Compound & Case & Theory & Remark & Gibbs energy of the product complex relative to the separated reactants (25 °C) [kJ/mol] \\
\hline
the aqueous cleavage of the In-As bond of InCl2(H2O)-AsH2 (a cluster model of InAs) by H3PO4 & 3 further explicit waters, etchant at 1 mol/L, a path on which the metal first binds the new group & r²SCAN-D4/SMD//B3LYP-D4 & this method missed its lab check; includes the metal's uptake of water; the metal may hold too few waters & 24.1 \\
aqueous oxidation of the Si-Si bond of Si(GeH3)(SiH3)(OH)-SiH3 (a cluster model of SiGe) by peracetic acid & reactants plus 3 explicit H2O, etchant conc. 1 M, multistep oxidative route & ωB97M-V/C-PCM//B3LYP-D4 & this method missed its lab check & -504.8 \\
aqueous cleavage of the Si-N bond of SiCl(OH)2-NHSiH3 (a cluster model of nitride with leftover Cl) by water (helped by H3PO4) & 1 M etchant, 3 more waters treated explicitly, associative channel & ωB97M-V/SMD//B3LYP-D4 & this method missed its lab check & -23.1 \\
Si–Si bond rupture in aqueous medium with F⁻ as the etching species (silicon represented by the cluster Si(OH)$_{3}$–SiH$_{2}$OH) & 1 M etchant, 3 more waters treated explicitly, associative channel & ωB97M-V/SMD//B3LYP-D4 & this method missed its lab check & -111.0 \\
Si-Si scission by OH⁻(aq) (Si model cluster: Si(OH)$_{3}$-SiH$_{3}$) & 1 M etchant, 2 more waters treated explicitly, associative channel & LC-ωPBE-D3(BJ)/SMD//B3LYP-D4 & this method missed its lab check & -111.4 \\
cleavage of the Si–C bond in SiF$_{3}$-CH$_{2}$SiH$_{3}$ (model cluster for SiC or SiCO) by aqueous HF$_{2}$⁻ & 1 M etchant, 3 more waters treated explicitly, associative channel & ωB97M-V/C-PCM//B3LYP-D4 & this method missed its lab check & -92.6 \\
aqueous Si-Ge scission with HF$_{2}$⁻ as the etching species (Si(GeH$_{3}$)(OH)$_{2}$-GeH$_{3}$ cluster for SiGe) & no further explicit waters, etchant at 1 mol/L, associative path & PBE0-D3(BJ)/SMD//B3LYP-D4 & this method missed its lab check; with so few waters the separated reactants lie too high, so the etchant seems too reactive & -74.6 \\
combined attack of HF and H$_{3}$O⁺ on a Si(OH)$_{3}$-NHBH$_{2}$ cluster representing SiBN with Si–N bond rupture in aqueous medium & microsolvated by 3 additional H2O, c(preassociated etchant) = 1 mol/L, associative path & r²SCAN-D4/SMD//B3LYP-D4 & this method missed its lab check & -47.7 \\
the aqueous cleavage of the Si-N bond of Si(OH)3-N(SiH3)2 (a cluster model of silicon nitride) by HF2⁻ with NH4⁺ & 3 further explicit waters, etchant at 1 mol/L, its parts already together, associative path & ωB97M-V/C-PCM//B3LYP-D4 & this method missed its lab check & -15.1 \\
aqueous cleavage of the Si-Si bond of Si(SiH3)(PH2)(OH)-SiH3 (a cluster model of silicon with phosphorus) by F⁻ & 1 M etchant, 3 more waters treated explicitly, associative channel & LC-ωPBE-D3(BJ)/SMD//B3LYP-D4 & this method missed its lab check & -43.6 \\
reaction of Si(NH$_{2}$)$_{2}$F-NH$_{2}$ (SiN cluster model) with liquid water to break the Si-N bond & associative pathway in pure water, 3 extra explicit H2O & ωB97M-V/C-PCM//B3LYP-D4 & this method missed its lab check & -63.3 \\
aqueous cleavage of the Si-As bond of SiH2(OH)-AsH2 (a cluster model of arsenic-doped silicon) by F⁻ & 1 M etchant, 3 more waters treated explicitly, associative channel & ωB97M-V/C-PCM//B3LYP-D4 & this method missed its lab check & -41.3 \\
Si-Si bond cleavage in SiH$_{2}$(OH)-SiH(SiH$_{3}$)$_{2}$ (a cluster model of silicon) by HF in aqueous solution & 1 M etchant, 3 more waters treated explicitly, associative channel & r²SCAN-D4/SMD//B3LYP-D4 & this method missed its lab check & -79.8 \\
H$_{3}$PO$_{4}$-assisted water attack on the H-rich nitride or polysilazane model cluster SiH(NH$_{2}$)$_{2}$-NHSiH$_{3}$ in the aqueous phase with rupture of the Si–N bond & 1 M etchant, 3 more waters treated explicitly, associative channel & LC-ωPBE-D3(BJ)/SMD//B3LYP-D4 & this method missed its lab check & -102.1 \\
Si–Ge scission by 2 HF(aq) in the Si(GeH$_{3}$)(OH)$_{2}$-GeH$_{3}$ cluster representing SiGe & microsolvated by 3 additional H2O, c(preassociated etchant) = 1 mol/L, associative path & PBE0-D3(BJ)/SMD//B3LYP-D4 & this method missed its lab check & -77.4 \\
aqueous cleavage of the Si-O bond of Si(OH)3-OPO(OH)2 (a cluster model of phosphosilicate glass) by HF with H3O⁺ & microsolvated by 3 additional H2O, c(preassociated etchant) = 1 mol/L, associative path & LC-ωPBE-D3(BJ)/SMD//B3LYP-D4 & this method missed its lab check & -21.6 \\
aqueous Ga-N scission with HF$_{2}$⁻ as the etching species (Ga(OH)$_{2}$(H$_{2}$O)-NHGa(OH)$_{2}$(H$_{2}$O) cluster for GaN) & 3 additional explicit water molecules, 1 M etchant, pathway in which the metal first binds the incoming group & r²SCAN-D4/SMD//B3LYP-D4 & this method missed its lab check; includes the metal's uptake of water; the metal may hold too few waters; forms with a further bridge, which can be much lower, were left out & -43.3 \\
H$_{3}$O⁺-assisted cleavage of the Si–N bond of Si(NH$_{2}$)$_{3}$-NH$_{2}$ (a Si3N4 model cluster) by HF in water & microsolvated by 3 additional H2O, c(preassociated etchant) = 1 mol/L, associative path & r²SCAN-D4/SMD//B3LYP-D4 & this method missed its lab check & -214.3 \\
the aqueous cleavage of the Si-N bond of Si(OSi(OH)3)(OH)2-NHSiH3 (a cluster model of nitride with silica on it) by F⁻ & 3 further explicit waters, etchant at 1 mol/L, associative path & LC-ωPBE-D3(BJ)/SMD//B3LYP-D4 & this method missed its lab check & -5.7 \\
the aqueous oxidation of the Ga-As bond of Ga(OH)2(H2O)-AsH2 (a cluster model of GaAs) by H2O2 & 3 further explicit waters, etchant at 1 mol/L, multistep oxidation & PBE0-D3(BJ)/SMD//B3LYP-D4 & this method missed its lab check; includes the metal's uptake of water; the metal may hold too few waters & -307.4 \\
Si-O bond breaking by F⁻(aq) in SiO$_{2}$ modeled as a Si(OH)F$_{2}$-OSi(OH)$_{3}$ cluster & 1 M etchant, 3 more waters treated explicitly, associative channel & LC-ωPBE-D3(BJ)/SMD//B3LYP-D4 & this method missed its lab check & -9.2 \\
reaction in which peroxyacetic acid oxidizes the Ge–Si bond of Ge(OSiH$_{3}$)$_{2}$(SiH$_{3}$)-SiH$_{3}$, a molecular model of SiGe underneath its native oxide, in water & reactants plus 3 explicit H2O, etchant conc. 1 M, multistep oxidative route & ωB97M-V/C-PCM//B3LYP-D4 & this method missed its lab check & -440.4 \\
GeH(SiH$_{3}$)(OH)-SiH$_{3}$ + H$_{2}$O$_{2}$ reaction in water (Ge–Si bond oxidation, cluster model of SiGe) & reactants plus 3 explicit H2O, etchant conc. 1 M, multistep oxidative route & PBE0-D3(BJ)/SMD//B3LYP-D4 & this method missed its lab check & -412.6 \\
Si–O bond cleavage in Si(OH)$_{2}$F-OSi(OH)$_{3}$ (a cluster model of SiO$_{2}$) by H$_{2}$O$_{2}$ in aqueous solution with the reagent's O–O bond left intact & 1 M etchant, 3 more waters treated explicitly, associative channel & r²SCAN-D4/SMD//B3LYP-D4 & this method missed its lab check & 33.6 \\
SiGe oxide etching by HF$_{2}$⁻(aq) (cluster GeF$_{3}$-OSiH$_{3}$, Ge-O bond broken) & 1 M etchant, 3 more waters treated explicitly, associative channel & ωB97M-V/C-PCM//B3LYP-D4 & this method missed its lab check & -94.4 \\
H$_{3}$O⁺-assisted cleavage of the Si–N bond of SiF$_{3}$-N(SiH$_{3}$)$_{2}$ (a Si3N4 model cluster) by HF in water & microsolvated by 3 additional H2O, c(preassociated etchant) = 1 mol/L, associative path & DLPNO-CCSD(T)/CBS//B3LYP-D4 plus ωB97M-V/SMD solvation & this method missed its lab check & -36.4 \\
aqueous-phase Si–O bond scission in the SiO$_{2}$ cluster model Si(OSiH$_{3}$)(OH)$_{2}$-OSiH$_{3}$ by HF in the presence of HCl & microsolvated by 3 additional H2O, c(preassociated etchant) = 1 mol/L, associative path & LC-ωPBE-D3(BJ)/SMD//B3LYP-D4 & this method missed its lab check & 15.3 \\
attack of H$_{3}$PO$_{4}$(aq) that breaks the Si–N bond of Si(NH$_{2}$)$_{2}$(OH)-NHSiH$_{3}$ (a cluster representing silicon nitride) & 1 M etchant, 3 more waters treated explicitly, associative channel & r²SCAN-D4/SMD//B3LYP-D4 & this method missed its lab check & -102.7 \\
the aqueous cleavage of the Sc-N bond of Sc(OH)2(H2O)-NHSc(OH)2(H2O) (a cluster model of ScN) by H2O2 (keeping its O-O bond) & 3 further explicit waters, etchant at 1 mol/L, a path on which the metal first binds the new group & ωB97M-V/C-PCM//B3LYP-D4 & this method missed its lab check; includes the metal's uptake of water; the metal may hold too few waters; forms with a further bridge, which can be much lower, were left out & -114.6 \\
rupture of the Ge–H bond in Ge(GeH$_{3}$)(OH)$_{2}$-H (a cluster representing germanium) on reaction with OH⁻ in aqueous medium & 1 M etchant, 3 more waters treated explicitly, associative channel & PBE0-D3(BJ)/SMD//B3LYP-D4 & this method missed its lab check & -1.3 \\
Si–O bond cleavage in Si(OH)F$_{2}$-OSiH$_{3}$ (a cluster model of SiO$_{2}$) by H$_{2}$O$_{2}$ in aqueous solution with the reagent's O–O bond left intact & 1 M etchant, 3 more waters treated explicitly, associative channel & ωB97M-V/C-PCM//B3LYP-D4 & this method missed its lab check & 51.1 \\
the aqueous cleavage of the Si-N bond of Si(OH)3-NH2 (a cluster model of silicon nitride) by OH⁻ & 1 further explicit water, etchant at 1 mol/L, associative path & DLPNO-CCSD(T)/CBS//B3LYP-D4 plus ωB97M-V/SMD solvation & this method missed its lab check; with so few waters the separated reactants lie too high, so the etchant seems too reactive & -66.5 \\